DFT results

## reaction Mo((CH3)3CN)2(N(CH3)2)2* → Mo((CH3)3CN)2(CH3NCH2)(N(CH3)2)* + H* on Mo(110) precovered with 1.7 N(CH3)2 per nm², 1.75 nm² cell
harmonic transition-state theory on optB88-vdW//rev-vdW-DF2 results
remark: the same calculation in rev-vdW-DF2 missed its lab check on clean surfaces' barriers; may be too fast, as any rise to the separated fragments isn't counted
log10 of the forward rate coefficient in s⁻¹ at 200 °C: 7.2
log10 of the forward rate coefficient in s⁻¹ at 300 °C: 8.2
log10 of the forward rate coefficient in s⁻¹ at 400 °C: 8.9
log10(s_r) at 300 °C, with s_r the reactive sticking coefficient without blocking by the layer: 0.0

## loss of a C atom from CH₂C* to the Ru(10-11) surface, leaving CH₂* + C*
harmonic transition-state theory on r2SCAN+rVV10//rev-vdW-DF2 results
remark: the same calculation in rev-vdW-DF2 missed its lab check on barriers
log10 of the forward rate coefficient in s⁻¹ at 200 °C: 2.2
log10 of the forward rate coefficient in s⁻¹ at 300 °C: 4.2
log10 of the forward rate coefficient in s⁻¹ at 400 °C: 5.6
log10 k_b (s⁻¹ per site, unit coverages) at 300 °C: -1.8

## reaction Rh(hfac)(CO)2* + O* → Rh(hfac)(CO)* + CO2* on Rh(211), hfac: hexafluoroacetylacetonate
harmonic transition-state theory on r2SCAN+rVV10//rev-vdW-DF2 results
remark: the same calculation in rev-vdW-DF2 missed its lab check on barriers; the saddle is only one stage's, and another may be higher; DFT didn't follow the whole path; the slab's lower magnetic state isn't used
log10 of the forward reaction rate per site in s⁻¹ at unit coverages and 200 °C: -2.5
log10 of the forward reaction rate per site in s⁻¹ at unit coverages and 300 °C: 0.1
log10 of the forward reaction rate per site in s⁻¹ at unit coverages and 400 °C: 1.9
log10 k_b (s⁻¹ per site, unit coverages) at 300 °C: 1.1